## LiCuFeO4 (Imma)
DFT-r2SCAN results
bulk modulus B_0: 105 GPa